DFT results

compound; space group; case; lab value; method; calculated band gap [eV]
Ba4BiSb; I4mm, No. 107; (001) biaxial strain, ε = -2%; -; TPSS; 0.00
Co2Au; P63/mmc; at 6 GPa; -; WC; 0.00
1T-SnSe2; -; -2.25% [0001] uniaxial strain; SnSe2 (P-3m1): band gap 1.0 eV (n-type); GW (G0W0@PBE); 0.53
PdNiGe2; P2_1/m, No. 11; (010) biaxial strain, ε = +3%; -; GGA-PBEsol; 0.00
ordered Mg0.5Cd0.5F2; Cmmm, No. 65; (010) biaxial strain, ε = -1.5%; -; GGA-PBE; 4.20
NbTi3O8; C2/m; -; -; GFN1-xTB (tight binding); 0.00
CsRbPdHgI6; P4/nmm, No. 129; -; -; optB88-vdW; 0.86
RuIr; P4/mmm, No. 123; shear strain of +0.75% between the [001] and [110] directions; -; r²SCAN; 0.00
InGaAlAs3; P3m1, No. 156; -; -; PBE0; 1.66
Mn2Sb2Te5; P-3m1, No. 164; +0.75% [11-20] uniaxial strain; -; PBE+D3(BJ); 0.00
Sc2Ge3Te6; R3m, No. 160; (0001) biaxial strain, ε = +1%; -; LDA; 0.00
Ag6SiMoO8; R3; -; -; HSE; 2.13
ordered Sn0.25Ge0.5Si0.25O2; P2, No. 3; -; -; LDA; 1.71
Mn2NiO3; P-3m1; -; -; LDA; 0.58
Ga4Te3S; P3m1; -1% biaxial strain in the (0001) plane; -; PBE0@PBE; 1.42
TaNiGe2Si2; F222; -; -; GGA-PBEsol; 0.00